Computed values

Within r2SCAN, As2Cd2Te5 in C2, monoclinic is found to have a formation energy of -0.2 eV per atom.